Ti7C3N4 in #160, +1.5% biaxial (11-20) strain at constant perpendicular cell length
functional: PET-MAD-S 1.6 (machine-learned potential)
strain energy per atom: 8.457 meV atom⁻¹
average in-plane stress (tensile positive): 8.885 GPa